Computed values

Crystal  Symmetry  System  Functional  Remark  Result
In6P3AsSb2  P3m1  -1% uniaxial strain along [1-100]  HISS  doubtful: the result may have an error that comes from the set-up or the analysis  energy relative to the unstrained structure 1.062 meV atom⁻¹; uniaxial stress (+ tensile, − compressive) -1.125 GPa
ferroelectric lithium niobate  R3c  -0.5% (11-20) biaxial strain  N12  -  energy relative to the unstrained structure 0.573 meV atom⁻¹; average in-plane stress (tensile positive) -1.222 GPa
InAlN2  R3m  +0.8% (10-10) biaxial strain  PET-OMat-S (machine-learned potential)  -  energy relative to the unstrained structure 1.595 meV atom⁻¹; average in-plane stress (tensile positive) 2.401 GPa
BaZrO3  I4/mcm  -1.5% biaxial strain in the (001) plane  rVV10  -  energy relative to the unstrained structure 6.511 meV atom⁻¹; average in-plane stress (tensile positive) -4.471 GPa
La6Cu2SiGeSe14  P3  -3.6% [1-100] uniaxial strain, lateral dimensions fixed  PBEsol  -  energy relative to the unstrained structure 10.51 meV atom⁻¹; uniaxial stress (+ tensile, − compressive) -3.910 GPa
Hg2Zn3S2Te3  R3m  +1% (10-10) biaxial strain  PBEsol  -  energy relative to the unstrained structure 1.276 meV atom⁻¹; average in-plane stress (tensile positive) 0.796 GPa
SnBi2Se2Te2  R3m  -0.8% (0001) biaxial strain  r²SCAN+rVV10  -  energy relative to the unstrained structure 0.919 meV atom⁻¹; average in-plane stress (tensile positive) -0.592 GPa
TlHfS2Cl  P21/m  +3% [010] uniaxial strain, lateral dimensions fixed  OFR2  -  energy relative to the unstrained structure 6.236 meV atom⁻¹; uniaxial stress (+ tensile, − compressive) 2.655 GPa